DFT results

With r2SCAN+rVV10//rev-vdW-DF2, we obtain for adsorbed N atoms on the Si-terminated PtSi(011) facet (b < a < c setting) (1.58 nm² cell) (remark: not checked against measurements; the surface itself rearranges; at best metastable in rev-vdW-DF2; may be far too high, as forms that rebuild the surface were set aside) an average formation energy per adsorbed species at 5.7 per square nanometre, relative to N2 in the gas phase of 0.34 eV and an average formation energy per adsorbed species at 8.2 per square nanometre, relative to N2 in the gas phase of 0.32 eV. With ωB97M-V//ωB97X-D3(BJ), we obtain for the fragmentation of gaseous IrCl3(NH2) into IrCl3 and NH2⁻ upon electron capture (remark: not checked against measurements) a thermochemical threshold at 0 K of 1.86 eV. With HSE06, we obtain for a pair made of the hydrogen interstitial and substitutional boron on the silicon site in hafnon (hafnium silicate) (in its lowest form at each charge) (remark: not checked against measurements) a relaxation volume of the defect with charge +1, electron chemical potential at the VBM of -3.4 Å3 and a relaxation volume for q = +1, EF at the CBM of 0.5 Å3. Calculations on the reaction N-H* + SiH(NMe2)3 → N-SiH(NMe2)2* + HNMe2 (first ligand exchange) on NH2/H-terminated AlN(10-10), with one NH2 per surface Al and one H per surface N (0.93 nm² cell) with ωB97M-V//r2SCAN+rVV10 (remark: not checked against measurements) yield an adsorption energy before reaction, E(adsorbed) − E(separated) of -0.78 eV and a reaction energy at the most stable site found, from separated reactants to separated products of -0.54 eV.